crystal	space group	case	method	remark	result
germanium	No. 227	ordered Sn-for-Ge substitution (1 per 2 Ge sites), neutral GeSn cell of symmetry F-43m, in shear on (111) along [11-2], other stresses relaxed	DFT-r2SCAN	-	true shear stress (at 1.4% shear strain) 0.41 GPa; true shear stress (at 3.5% shear strain) 0.99 GPa; true shear stress (at 7% shear strain) 1.85 GPa; true shear stress (at 10.5% shear strain) 2.57 GPa; true shear stress (at 14% shear strain) 3.15 GPa; true shear stress (at 17.5% shear strain) 3.60 GPa
amorphous InGaZnO4 surface with an OH density of 6.9 nm⁻²	-	reaction Ru(tmm)(CO)3 → Ru(tmm)(CO)2* + CO (Ru(tmm)(CO)3 = tricarbonyl(trimethylenemethane)ruthenium) at a full inhibitor layer of (dimethylamino)trimethylsilane (bound by SiMe3(NMe2) + H* → SiC3H9* + C2H7N; 3.4 per nm²), 1.16 nm² cell, gas at 10 Pa	transition-state theory on r²SCAN+rVV10	not checked against measurements; a structure isn't fully relaxed; from a constrained structure, not a true saddle; one patch of a glass that a learned potential made; the slab has a lower form; with estimated vibrations	log10 of the prefactor of the reaction from the adsorbed state in s⁻¹ (250 °C) 13.1; log10 of the rate constant of the reaction from the adsorbed state in s⁻¹ (250 °C) -22.6
aluminum	No. 225	O bound to a monovacancy, vacancies in equilibrium, under 1 bar each of H2O and H2, if no compound forms	PBEsol on rescaled r²SCAN geometries	not checked against measurements; beyond the dilute limit, so only a formal value	log10 of the solubility in O atoms per host atom (100 °C) 3.3; log10 of the solubility in O atoms per host atom (400 °C) 1.3; log10 of the solubility in O atoms per host atom (800 °C) 0.5
diffusion of the interstitial O along the coincidence interface of Al3Sc(111) with Ti-terminated TiN(111)	-	matched at 1:4 surface cells, rotated by 0°, TiN strained by -3.4% and -3.4%	DFT-r2SCAN	this method missed its lab check; an idealized interface	migration barrier (along [10-1]) 0.82 eV; migration barrier (along [-12-1]) 0.82 eV; migration barrier in the easiest direction minus the bulk's 0.24 eV; migration barrier in the easiest direction minus the bulk's, plus the segregation energy -0.28 eV
Ca–Sb pair (neutral atoms, isolated)	-	lowest electronic state found, positive if the Sb end is positive	scalar-relativistic r²SCAN	-	dipole moment (0.6 Å apart) -3.37 D; dipole moment (0.7 Å apart) -1.75 D; dipole moment (0.8 Å apart) -2.69 D; dipole moment (0.9 Å apart) -3.10 D; dipole moment (1 Å apart) -5.52 D; dipole moment (1.1 Å apart) -5.83 D
SiH(NMe2)3 adsorbed on bare NiSi(010), in the setting Pnma, whose b is the shortest axis	-	coverage 0.89 per nm², reacted: split into SiC6H18N3 (on Si) and H (on Ni), 1 Si-H bond opened	r²SCAN+rVV10	not checked against measurements; the thin slab distorts; the surface is metastable, as it has a lower form; other products may be lower	reactive adsorption energy from the gas (negative if exothermic) -2.07 eV
the reaction Ir(CH2CHCH2)3(g) + 9/2 N2H4(g) → Ir(s) + 9 HCN(g) + 12 H2(g)	-	-	optB88-vdW//rev-vdW-DF2	this method missed its lab check, putting depositions too far uphill	electronic reaction energy 8.71 eV; reaction free energy with each gas at 1 bar (200 °C) -4.63 eV; reaction free energy with each gas at 1 bar (300 °C) -6.77 eV; reaction free energy with each gas at 1 bar (400 °C) -8.93 eV
FSG dielectric (SiOF) with [F] = 7 at.% (Si36F8O68)	-	one Ar atom, at one cell's lowest site, centred 3 Å from the nearest atom of the undisturbed glass, closest contact Ar to F 3.08 Å, at rest	r²SCAN+rVV10	the glass is a bond-switching model	harmonic wavenumber of the guest with the glass held still (highest mode) 80 cm-1; harmonic wavenumber of the guest with the glass held still (2nd highest mode) 60 cm-1; harmonic wavenumber of the guest with the glass held still (3rd highest mode) 20 cm-1
rock-salt TiN	Fm-3m	-	r²SCAN + spin-orbit coupling	not checked against measurements	ballistic conductance per area (across the (001) plane) 1.13 ×10¹⁵ S/m²; ballistic conductance per area (across the (110) plane) 1.26 ×10¹⁵ S/m²; ballistic conductance per area (across the (111) plane) 1.32 ×10¹⁵ S/m²; ballistic conductance per area (mean over all planes) 1.25 ×10¹⁵ S/m²
N at the coincidence interface of Ir(111) with bcc Ta(110)	-	one solute atom per 0.77 nm², matched at 6:5 surface cells, rotated by 19.5°, Ta strained by 0.8% and -1.3%	DFT-r2SCAN	this method missed its lab check; an idealized interface, with no sites tried inside the Ta; the conductor would break within itself first	Rice-Wang change in the work of separation per solute atom (negative if embrittling) (solute on the Ta fracture surface) -1.19 eV; change in the work of separation per area (solute on the Ta fracture surface) -0.25 J/m²
gas-phase dissociative electron attachment e⁻ + Hhfac → CF3CCHC(O)CF3 + OH⁻	-	parent molecule: hexafluoroacetylacetone (enol)	r²SCAN-D4//ωB97X-D3(BJ)	not checked against measurements	thermochemical threshold energy at 0 K 3.46 eV
H/Si(110) (H-capped everywhere but the reacting site)	-	band of the wag of SiH2 bonded to Cl and Ge (one mode per cell) at the reacting site after the step SiH2Cl2(g) → SiH2Cl* + Cl* (at two bonded surface atoms (bare Ge and bare Ge)), 1.3 nm² cell	rev-vdW-DF2	not checked against measurements; the product may have lower forms	infrared intensity (per cell, field normal to the surface) 93 km/mol